r2SCAN+rVV10 predicts that a bilayer of SnSSe (S-Sn-Se from the bottom) on SnSSe (Se-Sn-S from the bottom) with its upper layer shifted 1/6 of the cell's long diagonal from AcB BcA stacking (sites lettered from the bottom, anions in capitals, AcB CaB is at 1/3) (remark: not checked against measurements) has an energy relative to AcB CaB stacking of 54.87 meV per unit cell, an interlayer distance between facing atomic planes of 3.479 Å and a potential step (top vacuum minus bottom vacuum) of -2.5 mV.